Simulation summary

Q: What does PBE+D3(BJ) give for monoclinic VPtSSe3 [Pm]?
A: The volume is 19 Å³/atom.

Q: What does PBE give for TbPtNiSi2 [P4/nmm]?
A: The lattice constant a is 4.043 Å and the lattice constant c is 9.733 Å.

Task: estimate the PBEsol result for tetragonal Mn3NiN (manganese nickel nitride) [P-4m2].
Answer: lattice constant a 3.750 Å, lattice constant c 3.721 Å, density 7.538 g/cm³, mean distance to the nearest neighbour 2.007 Å, shortest distance from Mn to its first shell of neighbours 1.860 Å and longest distance from Mn to its first shell of neighbours 1.879 Å

Task: estimate the HSE06@PBE result for tetragonal ordered Li0.5Na0.5Br [P4/mmm].
Answer: calculated smallest direct gap 4.286 eV

Q: What does PBE+D3(BJ) give for monoclinic ordered SnS1.5Se0.5 [Cm] (under an applied pressure of 1.5 GPa) (remark: doubtful)?
A: The mean electron effective mass is 0.29 m_e.

Task: estimate the rev-vdW-DF2 result for hexagonal TaWS4 (tantalum tungsten sulfide) [P-6m2].
Answer: formation energy -1.1 eV/atom

Q: What does PBE give for SnSiO4 [P21] (-0.5% biaxial strain in the (010) plane)?
A: The mean electron effective mass is 0.53 m_e.

Q: What does PET-MAD-S 1.6 (machine-learned potential) give for TiMo [Imma]?
A: The formation energy is -0.2 eV/atom.

Q: What does optB88-vdW give for hexagonal YAgO2 (yttrium silver oxide) [P63/mmc]?
A: The volume is 17 Å³/atom.

Task: estimate the WC result for hexagonal PtGe2 (platinum germanide) [P6/mmm] (remark: doubtful: it includes the strain energy of another functional's geometry).
Answer: energy relative to the Pnnm structure 615.1 meV/atom

Q: What does r²SCAN give for cubic TiSiO4 [F-43m]?
A: The calculated band gap is 4.6 eV.

Task: estimate the PBE result for monoclinic AgHgAsS3 [Cc] ((010) in-plane biaxial strain of -0.8%).
Answer: energy relative to the unstrained cell 0.564 meV/atom and mean in-plane stress, positive in tension -0.426 GPa

Q: What does LDA give for Cs2Zn3N2Te [P6/mmm] (remark: doubtful)?
A: The hole mass (harmonic mean over directions) is 0.586 m_e.

Q: What does PBEsol give for trigonal MgHgZnO3 (magnesium mercury zinc oxide) [P3m1]?
A: The volume is 11 Å³/atom.

Task: estimate the LDA result for trigonal Ba2TiVS6 (barium titanium vanadium sulfide) [P-3m1] ((11-20) in-plane biaxial strain of +0.75%).
Answer: volume 21 Å³/atom

Task: estimate the rigid-ion Morse (force field) result for rhombohedral Mg2TiSiO6 [R3].
Answer: elastic constant C44 56.36 GPa, Poisson's ratio (Hill average) 0.306, longitudinal speed of sound in a polycrystal 8.741 km/s, transverse speed of sound in a polycrystal 4.624 km/s and elastic Debye temperature 716.6 K

Q: What does rSCAN give for tetragonal CaSrAl7Ge (calcium strontium aluminum germanide) [P4mm]?
A: The calculated band gap is 0.0 eV.

Task: estimate the PBE result for trigonal CdMn3Te4 (cadmium manganese telluride) [P-3m1] (remark: not the ground state).
Answer: lattice constant a 4.240 Å, lattice constant c 12.71 Å, density 6.610 g/cm³, mean distance to the nearest neighbour 2.893 Å, shortest distance from Mn to its first shell of neighbours 2.849 Å and longest distance from Mn to its first shell of neighbours 2.966 Å

Task: estimate the PBEsol result for orthorhombic Ru3Ni intermetallic [Pmmm] ((001) in-plane biaxial strain of +1%).
Answer: volume 13 Å³/atom

Q: What does PBE+D3(BJ) give for monoclinic SnPtSe4 (tin platinum selenide) [C2/m] ((100) in-plane biaxial strain of +2.4%)?
A: The lattice constant a is 12.42 Å, the lattice constant b is 3.902 Å, the lattice constant c is 6.736 Å, the density is 7.610 g/cm³, the mean distance to the nearest neighbour is 2.578 Å and the shortest distance from Se to its first shell of neighbours is 2.527 Å.

Q: What does r²SCAN give for tetragonal HfO2 (hafnium oxide) [P42/nmc]?
A: The calculated smallest direct gap is 5.336 eV.
As measured, HfO2 (phase not stated) has a smallest direct gap of 5.9 eV.

Task: estimate the LDA result for a two-dimensional (2D) nanosheet of In3GaTe2Se2 (remark: doubtful).
Answer: ionization energy 5.8 eV

Task: estimate the MACE-MPA-0 (machine-learned potential) result for monoclinic Cr7MoN8 (chromium molybdenum nitride) [Cm] ((001) in-plane biaxial strain of +0.75%).
Answer: volume 9 Å³/atom

Q: What does PBEsol give for rhombohedral ordered Ge0.25Si0.75 [R3m]?
A: The elastic constant C33 is 177.5 GPa and the elastic constant C44 is 52.23 GPa.